Calculated properties

1. Si: the Si(001) surface with 2 Cl and 2 H added, structure ba6a09: r²SCAN E_rel (start = 0) 0.01 eV